Computed values

compound, system, method, remark, mean static electronic polarizability [Å³]
gaseous La(NH2)(OEt)2, name: amidodiethoxolanthanum, ωB97M-V without VV10//ωB97X-D3(BJ), not checked against measurements, 17.4
gaseous Ti(OMe)4(SMe2), name: (dimethyl sulfide)tetramethoxotitanium, ωB97M-V without VV10//ωB97X-D3(BJ), not checked against measurements, 23.4
gaseous Ti(CF3)4, name: tetrakis(trifluoromethyl)titanium, ωB97M-V without VV10//ωB97X-D3(BJ), not checked against measurements, 16.0
gaseous ScEt3, name: triethylscandium, ωB97M-V without VV10//ωB97X-D3(BJ), not checked against measurements, 17.1
gaseous Cu(nacnac)(SMe2), "name: (dimethyl sulfide)(N,N'-dimethyl-2,4-pentanediiminato)copper", ωB97M-V without VV10//ωB97X-D3(BJ), not checked against measurements, 27.4
gaseous TiH(iPr)3, name: hydridotriisopropyltitanium, ωB97M-V without VV10//ωB97X-D3(BJ), not checked against measurements, 23.9